DFT results

formula, case, functional, remark, result
amorphous indium gallium zinc oxide with an atomic ratio of In:Ga:Zn = 2:1:1, "O atom (bonded to 2 In and 1 Zn; 2.77 Å from the defect) at an O vacancy holding one H (charge +1; as H on metal; the missing O was bonded to 2 In and 1 Ga; nearest metals In at 2.1 Å, In at 2.4 Å, Zn at 2.6 Å, Ga at 2.7 Å and Zn at 3.1 Å)", r²SCAN, "not checked against measurements; a learned potential made the glass; without the cell's charged background, about 0.2 eV higher per unit of positive charge; with the core hole its sign may differ", initial-state O 1s binding-energy shift (relative to its element's mean in the defect-free film) -0.08 eV; initial-state O 1s binding-energy shift (relative to the same atom without the defect) 0.08 eV
amorphous indium gallium zinc oxide with an atomic ratio of In:Ga:Zn = 10:1:1, "O atom (bonded to 4 In; 2.68 Å from the defect) at an O vacancy holding two H (charge +2; as one H on metal and a hydroxyl; the missing O was bonded to 4 In; nearest metals In at 2.1 Å, In at 2.2 Å, In at 2.3 Å, In at 2.3 Å and In at 3.4 Å)", r²SCAN, "not checked against measurements; a learned potential made the glass; without the cell's charged background, about 0.2 eV higher per unit of positive charge; with the core hole its sign may differ", initial-state O 1s binding-energy shift (relative to its element's mean in the defect-free film) 0.28 eV; initial-state O 1s binding-energy shift (relative to the same atom without the defect) 0.43 eV
amorphous InGaZnO4 quenched at 3 K/ps, "O atom (neighbours Ga at 1.89 Å (which has 5 O), In at 2.17 Å (6 O), In at 2.24 Å (6 O), In at 2.36 Å (6 O)), defect-free quenched configuration #4", r²SCAN, not checked against measurements; a learned potential made the glass, initial-state O 1s binding-energy shift (relative to its element's mean in the defect-free film) 0.19 eV
amorphous indium gallium zinc oxide with an atomic ratio of In:Ga:Zn = 1:3:2, "O atom (bonded to 2 Ga and 1 Zn; 2.54 Å from the defect) at an O vacancy (charge 0; the missing O was bonded to 2 In, 1 Ga and 1 Zn; nearest metals In at 1.4 Å, Ga at 1.6 Å, In at 2.5 Å, Zn at 2.6 Å and Ga at 3.7 Å)", r²SCAN, not checked against measurements; a learned potential made the glass; with the core hole its sign may differ, initial-state O 1s binding-energy shift (relative to its element's mean in the defect-free film) -0.30 eV; initial-state O 1s binding-energy shift (relative to the same atom without the defect) 0.09 eV
amorphous ternary oxide containing indium and zinc in a mole ratio of 1 to 3, "O atom (bonded to 1 In and 3 Zn; to 4 Zn without the defect; 2.57 Å from the defect) at an O vacancy (charge +2; the missing O was bonded to 1 In and 3 Zn; nearest metals Zn at 1.7 Å, In at 2.0 Å, Zn at 2.6 Å, Zn at 3.1 Å and Zn at 3.2 Å)", r²SCAN, "not checked against measurements; a learned potential made the glass; without the cell's charged background, about 0.2 eV higher per unit of positive charge; with the core hole its sign may differ", initial-state O 1s binding-energy shift (relative to its element's mean in the defect-free film) 0.08 eV; initial-state O 1s binding-energy shift (relative to the same atom without the defect) 0.01 eV
amorphous indium gallium zinc oxide with an atomic ratio of In:Ga:Zn = 1:2:1, "O atom (bonded to 3 Ga; 3.42 Å from the defect) at an O vacancy holding two H (charge +2; as one H on metal and a hydroxyl; the missing O was bonded to 1 In, 2 Ga and 1 Zn; nearest metals Ga at 1.7 Å, Ga at 2.2 Å, In at 2.4 Å, Zn at 2.5 Å and Zn at 3.6 Å)", r²SCAN, "not checked against measurements; a learned potential made the glass; without the cell's charged background, about 0.2 eV higher per unit of positive charge; with the core hole its sign may differ", initial-state O 1s binding-energy shift (relative to its element's mean in the defect-free film) 0.34 eV; initial-state O 1s binding-energy shift (relative to the same atom without the defect) 0.47 eV
amorphous In-Ga-Zn oxide (In:Ga:Zn = 3:2:1), "O atom (bonded to 4 In; 3.71 Å from the defect) at an O vacancy holding one H (charge -1; as H on metal; the missing O was bonded to 2 In and 2 Ga; nearest metals Ga at 2.0 Å, In at 2.1 Å, In at 2.2 Å, Ga at 2.2 Å and In at 3.5 Å)", r²SCAN, "not checked against measurements; a learned potential made the glass; metals trap two of the electrons, and in HSE06 such forms are almost never as stable as charge +1; without the cell's charged background, about 0.2 eV higher per unit of positive charge; with the core hole its sign may differ", initial-state O 1s binding-energy shift (relative to its element's mean in the defect-free film) -0.38 eV; initial-state O 1s binding-energy shift (relative to the same atom without the defect) -0.06 eV
In2O3 in the amorphous state, "O atom (bonded to 4 In; 3.55 Å from the defect) at interstitial H (charge -1; as a hydroxyl; nearest metals In at 2.6 Å, In at 2.6 Å, In at 2.8 Å, In at 2.9 Å and In at 3.0 Å)", r²SCAN, "not checked against measurements; a learned potential made the glass; it may ionize in a larger cell; metals trap two of the electrons, and in HSE06 such forms are almost never as stable as charge +1; includes a lasting rearrangement of the glass; without the cell's charged background, about 0.2 eV higher per unit of positive charge; with the core hole its sign may differ", initial-state O 1s binding-energy shift (relative to its element's mean in the defect-free film) 0.42 eV; initial-state O 1s binding-energy shift (relative to the same atom without the defect) -0.03 eV
Ga2O3 in the amorphous state, "O atom (bonded to 3 Ga; 3.24 Å from the defect) at interstitial H (charge +1; as a hydroxyl; nearest metals Ga at 2.4 Å, Ga at 2.4 Å, Ga at 2.7 Å, Ga at 2.7 Å and Ga at 2.7 Å)", r²SCAN, "not checked against measurements; a learned potential made the glass; without the cell's charged background, about 0.2 eV higher per unit of positive charge; with the core hole its sign may differ", initial-state O 1s binding-energy shift (relative to its element's mean in the defect-free film) -0.04 eV; initial-state O 1s binding-energy shift (relative to the same atom without the defect) -0.07 eV
amorphous indium gallium zinc oxide with an atomic ratio of In:Ga:Zn = 1:1:2, "O atom (bonded to 2 In and 2 Zn; 3.00 Å from the defect) at an O vacancy holding two H (charge +2; as one H on metal and a hydroxyl; the missing O was bonded to 1 In, 1 Ga and 2 Zn; nearest metals In at 2.0 Å, Zn at 2.2 Å, Zn at 2.4 Å, Ga at 2.6 Å and Zn at 3.5 Å)", r²SCAN, "not checked against measurements; a learned potential made the glass; includes a lasting rearrangement of the glass; without the cell's charged background, about 0.2 eV higher per unit of positive charge; with the core hole its sign may differ", initial-state O 1s binding-energy shift (relative to its element's mean in the defect-free film) 0.49 eV; initial-state O 1s binding-energy shift (relative to the same atom without the defect) -0.01 eV
amorphous indium gallium zinc oxide with an atomic ratio of In:Ga:Zn = 4:1:1, "O atom (bonded to 2 Ga and 1 Zn; to 1 In, 2 Ga and 1 Zn without the defect; 3.73 Å from the defect) at an O vacancy (charge 0; the missing O was bonded to 2 In and 1 Ga; nearest metals In at 1.6 Å, In at 1.8 Å, Ga at 2.8 Å, In at 3.2 Å and In at 3.9 Å)", r²SCAN, not checked against measurements; a learned potential made the glass; includes a lasting rearrangement of the glass; with the core hole its sign may differ, initial-state O 1s binding-energy shift (relative to its element's mean in the defect-free film) 0.00 eV; initial-state O 1s binding-energy shift (relative to the same atom without the defect) 0.12 eV
amorphous indium gallium zinc oxide with an atomic ratio of In:Ga:Zn = 4:2:3, "O atom (bonded to 4 In; to 3 In without the defect; 2.76 Å from the defect) at interstitial H (charge -1; as H on metal; nearest metals In at 1.8 Å, Zn at 2.3 Å, In at 2.8 Å, Zn at 3.0 Å and Zn at 3.1 Å)", r²SCAN, "not checked against measurements; a learned potential made the glass; usually not the lowest form at this charge; without the cell's charged background, about 0.2 eV higher per unit of positive charge; with the core hole its sign may differ", initial-state O 1s binding-energy shift (relative to its element's mean in the defect-free film) 0.19 eV; initial-state O 1s binding-energy shift (relative to the same atom without the defect) 0.37 eV